With LDA, we obtain for orthorhombic ScZr2Au3Al3 in Amm2, No. 38 ((001) plane strained biaxially by +1%) a density of states within about 0.2 eV of the Fermi level of 0.427 states/eV per atom, an energy relative to the unstrained cell of 2.478 meV/atom and a mean in-plane stress, positive in tension of 2.129 GPa.
With HSE, we obtain for rhombohedral InAl4P4As in R3m, No. 160 a computed smallest direct gap of 2.856 eV.
Calculations on orthorhombic Ca2Ir2In in Immm, No. 71 with GGA-PBEsol yield a density of states within about 0.2 eV of the Fermi level of 0.475 states/eV per atom.
Calculations on orthorhombic Ga6AlPSb6 in Imm2, No. 44 ((001) plane strained biaxially by -3%) with B3LYP+SOC yield a computed smallest direct gap of 1.079 eV.
With r²SCAN, we obtain for cubic RbKZnSe in F-43m, No. 216 a lowest optical phonon at the zone centre (negative if imaginary) of 54.99 cm⁻¹.
Calculations on SbSe2 in P-3m1 with HSE06+D3(BJ) yield a density of states within about 0.2 eV of the Fermi level of 0.433 states/eV per atom and a mean Fermi velocity of 5.780 10⁵ m/s.
With r²SCAN, we obtain for tetragonal ZrFeSi in P4/nmm, No. 129 (constrained to the LuFeSi lattice) a density of states within about 0.2 eV of the Fermi level of 0.384 states/eV per atom, a shear modulus (Hill average) of 77.65 GPa, a Young's modulus (Hill average) of 186.7 GPa, an elastic constant C11 of 221.8 GPa, an elastic constant C12 of 56.20 GPa and an elastic constant C13 of 51.88 GPa.
With GGA-PBEsol, we obtain for Nb2Ti3N5 in P-6m2 a density of states within about 0.2 eV of the Fermi level of 0.615 states/eV per atom, a spin polarisation near the Fermi level of -0.98 % and a largest spin moment on one atom of 0.276 μB.
Calculations on tetragonal Ti6Fe2Co3Ir in I4mm, No. 107 with r²SCAN (remark: doubtful) yield a density of states within about 0.4 eV of the Fermi level of 0.558 states/eV per atom, a spin polarisation near the Fermi level of 50.90 % and a largest spin moment on one atom of 1.572 μB.
With GGA-PBEsol, we obtain for rhombohedral CdHgSe2 in R3m, No. 160 a shear modulus (Hill average) of 14.69 GPa, a Young's modulus (Hill average) of 40.27 GPa, an elastic constant C11 of 76.64 GPa, an elastic constant C12 of 42.23 GPa, an elastic constant C13 of 37.07 GPa and an elastic constant C33 of 80.73 GPa.
Calculations on LaTlSeTe in P-6m2 with PET-MAD-S 1.6 (machine-learned potential) yield a volume of 35.5 Å³ per atom.
With optB88-vdW, we obtain for YPd in Cmcm (on the lattice of YCu) a density of states within about 0.2 eV of the Fermi level of 0.663 states/eV per atom and a mean Fermi velocity of 4.887 10⁵ m/s.